Simulation summary

| compound | system | method | remark | result |
|---|---|---|---|---|
| clean (100) surface of TiN | bis(ethylcyclopentadienyl)ruthenium adsorbed on a full inhibitor layer of p-toluidine (bound by toluidine → C7H8N* + ½ H2; 5.6 per nm²), surface cell area 1.78 nm², p = 10 Pa | transition-state theory on r2SCAN+rVV10 | not checked against measurements; with estimated vibrations | log10 of the equilibrium fractional coverage by the intact molecule, ignoring reactions (250 °C) -9.7 |
| a-SiO<sub>2</sub> with an OH site density of 4.1 sites/nm² | MoO2Cl2 adsorbed on a full inhibitor layer of octylphosphonic acid (bound by OctPO3H2 + OH* → PC8H18O3* + H2O; 4.1 per nm²), less one molecule per cell,, surface cell area 1.45 nm², p = 10 Pa | transition-state theory on rev-vdW-DF2//r2SCAN+rVV10 | not checked against measurements; one patch of a glass that a learned potential made; the reference layer relaxed to a lower form; the slab has a lower form; with estimated vibrations | log10 of the equilibrium fractional coverage by the intact molecule, ignoring reactions (400 °C) -10.9 |
| bare tungsten(110) | HfCl4 adsorbed on a full inhibitor layer of octylphosphonic acid (bound by OctPO3H2 → PC8H18O3* + ½ H2; 5.4 per nm²), less one molecule per cell,, surface cell area 1.48 nm², p = 10 Pa | transition-state theory on rev-vdW-DF2//r2SCAN+rVV10 | not checked against measurements; the reference layer relaxed to a lower form; with estimated vibrations | log10 of the equilibrium fractional coverage by the intact molecule, ignoring reactions (250 °C) -10.1 |
| hydroxylated monoclinic HfO2(-111), with 2.3 terminal OH and 2.3 bridging OH per nm² | butanethiol adsorbed, 1.31 nm² cell, gas at 10 Pa | transition-state theory on optB88-vdW//r2SCAN+rVV10 | not checked against measurements | log10 of the equilibrium fractional coverage by the intact molecule, ignoring reactions (250 °C) -2.5 |
| bare copper(111) | (cyclopentadienyl)tris(dimethylamido)hafnium adsorbed on a full inhibitor layer of butyltrihydroxysilane (bound by Si(nBu)(OH)3 → SiC4H11O3* + ½ H2; 5.4 per nm²), surface cell area 1.48 nm², p = 10 Pa | transition-state theory on rev-vdW-DF2//r2SCAN+rVV10 | not checked against measurements; the reference layer relaxed to a lower form; with estimated vibrations | log10 of the equilibrium fractional coverage by the intact molecule, ignoring reactions (250 °C) -11.5 |
| wurtzite ZnO(0001) surface hydroxylated with 5.6 OH/nm² at bridging sites | bis(ethylcyclopentadienyl)ruthenium adsorbed on a full inhibitor layer of aniline (bound by aniline + OH* → C6H6N* + H2O; 4.9 per nm²), surface cell area 1.44 nm², p = 10 Pa | transition-state theory on optB88-vdW//r2SCAN+rVV10 | not checked against measurements; the polar slab has an unscreened field; with estimated vibrations | log10 of the equilibrium fractional coverage by the intact molecule, ignoring reactions (250 °C) -5.8 |
| Si0.5Ge0.5(100), with OH on each dimer's Si and H on its Ge, on alternate sides of the row | HfCl4 adsorbed on a full inhibitor layer of (dimethylamino)trimethylsilane (bound by SiMe3(NMe2) + H* → SiC3H9* + C2H7N; 3.3 per nm²), 1.22 nm² cell, gas at 10 Pa | transition-state theory on r2SCAN+rVV10 | not checked against measurements; one random arrangement of the alloy; with estimated vibrations | log10 of the equilibrium fractional coverage by the intact molecule, ignoring reactions (250 °C) -10.0 |
| bare ruthenium(0001) | RuO4 adsorbed on a full inhibitor layer of butanoic acid (bound by nPrCOOH → C4H7O2* + ½ H2; 6.3 per nm²), less one molecule per cell,, surface cell area 1.57 nm², p = 10 Pa | transition-state theory on rev-vdW-DF2//r2SCAN+rVV10 | not checked against measurements; it binds more strongly between the inhibitors; the adsorbed precursor is ionized, so this holds only at about one per cell; with estimated vibrations | log10 of the equilibrium fractional coverage by the intact molecule, ignoring reactions (250 °C) -4.5 |